First-principles data

DFT-r2SCAN run on non-crystalline Si–Mg–O (25.1 at.% Si, 12.4 at.% Mg and 62.5 at.% O) (remark: a learned potential made the glass) finished: calculated energy gap including band tails = 4.22 eV
DFT-HSE06 run on non-crystalline Si–Al–Ti–O–N (30 at.% Si, 5.6 at.% Al, 1.9 at.% Ti, 43.1 at.% O and 19.4 at.% N) (remark: a learned potential made the glass) finished: calculated energy gap including band tails = 3.99 eV
DFT-HSE06 run on non-crystalline Si–Sr–Y–O–N (17.9 at.% Si, 12.3 at.% Sr, 12.3 at.% Y, 39.1 at.% O and 18.4 at.% N) (remark: a learned potential made the glass) finished: calculated energy gap including band tails = 3.89 eV
DFT-HSE06 run on amorphous Si60Al28La12 oxide (remark: a learned potential made the glass) finished: calculated energy gap including band tails = 5.82 eV
DFT-r2SCAN run on non-crystalline Si–O–N (35.8 at.% Si, 49.4 at.% O and 14.8 at.% N) (remark: a learned potential made the glass) finished: calculated energy gap including band tails = 3.71 eV
DFT-HSE06 run on amorphous Si68Y18Al14 oxide (remark: a learned potential made the glass) finished: calculated energy gap including band tails = 5.83 eV
DFT-HSE06 run on non-crystalline Si–Al–O (25.8 at.% Si, 9.1 at.% Al and 65.2 at.% O) (remark: a learned potential made the glass) finished: calculated energy gap including band tails = 5.90 eV
DFT-HSE06 run on non-crystalline Mg–Si–Al–O (21.4 at.% Mg, 11.7 at.% Si, 8.8 at.% Al and 58.1 at.% O) (remark: a learned potential made the glass) finished: calculated energy gap including band tails = 5.17 eV
DFT-HSE06 run on non-crystalline Si–Sr–O–N (31.7 at.% Si, 6 at.% Sr, 47.9 at.% O and 14.3 at.% N) (remark: a learned potential made the glass) finished: calculated energy gap including band tails = 4.64 eV
DFT-HSE06 run on non-crystalline Mg–Si–La–O (18.5 at.% Mg, 16.9 at.% Si, 4.8 at.% La and 59.7 at.% O) (remark: a learned potential made the glass) finished: calculated energy gap including band tails = 5.53 eV
DFT-r2SCAN run on non-crystalline Al–Si–La–O (18.5 at.% Al, 14.8 at.% Si, 3.7 at.% La and 63 at.% O) (remark: a learned potential made the glass) finished: calculated energy gap including band tails = 4.13 eV
DFT-HSE06 run on amorphous Si65Al29Y6 oxynitride with 6% N (remark: a learned potential made the glass) finished: calculated energy gap including band tails = 5.35 eV
DFT-HSE06 run on amorphous Al50La26Si24 oxide (remark: a learned potential made the glass) finished: calculated energy gap including band tails = 5.47 eV
DFT-HSE06 run on non-crystalline Si–Sc–Mg–O–N (28.1 at.% Si, 5.2 at.% Sc, 3.7 at.% Mg, 53.5 at.% O and 9.4 at.% N) (remark: a learned potential made the glass) finished: calculated energy gap including band tails = 4.86 eV
DFT-r2SCAN run on non-crystalline Si–Mg–O (24.1 at.% Si, 13.9 at.% Mg and 62 at.% O) (remark: a learned potential made the glass) finished: calculated energy gap including band tails = 4.37 eV
DFT-HSE06 run on amorphous Al50Si35La15 oxide (remark: a learned potential made the glass) finished: calculated energy gap including band tails = 5.46 eV